DFT results

| Compound | Symmetry | Functional | Result |
|---|---|---|---|
| Ga₄AuAg₄ | #139 | r2SCAN | CIELAB lightness L* 91; a* coordinate in CIELAB color space 0.00; yellowness (b*) 0.00; CIELAB chroma C* 0.00 |
| W₂CuCaO₈ | #2 | r2SCAN | mean atomic volume 13 A^3/atom |
| Ca2Ga2O2Se3 | P-3m1 | r2SCAN+rVV10 | magnitude of CQ(Ga) 46.6 MHz; highest NQR transition frequency for Ga 23.3 MHz; principal EFG component Vzz at the O site 7.17 ×10²¹ V/m²; (Vxx − Vyy)/Vzz at the O site 0.00; magnitude of CQ(O) 4.44 MHz; highest NQR transition frequency for O 1.33 MHz |
| ThRu3C | Pm-3m | r2SCAN | CIELAB lightness L* 72; a* coordinate in CIELAB color space 2; yellowness (b*) -1; CIELAB chroma C* 3 |